Calculated properties

| formula | symmetry | case | functional | remark | result |
|---|---|---|---|---|---|
| InN | P6₃mc, #186 | wurtzite, uniaxial tension along [21̄1̄0], all other stress components relaxed | DFT-r2SCAN | - | deformation energy ΔE at 15% strain in tension 136.2 meV per atom; deformation energy ΔE at 17.5% strain in tension 176.1 meV per atom; deformation energy ΔE at 18.7% strain in tension 195.6 meV per atom; deformation energy ΔE at 20% strain in tension 216.6 meV per atom |
| β-Si₃N₄(0001) with 6.0 × 10¹⁴ F/cm² and 6.0 × 10¹⁴ NH/cm² | - | etch step (*N)SiF3 + COF2(g) → *N(COF) + SiF4(g) (COF2 breaking the last Si-N back bond; once the site has reacted with 2 HF), simulation box with 1.50 nm² in-plane area | rev-vdW-DF2//r2SCAN+rVV10 | not checked against measurements | pre-reaction adsorption energy (negative = favorable) -0.33 eV; reaction energy ΔE_r (free reactants → free products) -0.90 eV; overall reaction energy at the best site identified (reactants and products both separated) -1.09 eV; E(adsorbed products) − E(separated reactants) -1.17 eV |